First-principles data

According to r²SCAN, AsGaIn≡As• near Al2O3 on As-terminated In0.5Ga0.5As(001) (1.4 Å into the In0.5Ga0.5As from interface 2, the lower As-terminated (001) face of In0.5Ga0.5As against Al2O3, total charge 0, reaction: among the atoms of As• + HF, a step that breaks As-H and forms As-H) (remark: one path at one site in one model; the products have a lower arrangement; not checked against measurements) has a final-state energy relative to the isolated neutral dangling bond and gas-phase HF of -1.59 eV.